Calculations on CuInNpSe$_{3}$ (space group Cmcm) with r2SCAN+rVV10 yield a heat of formation of -0.98 eV/atom.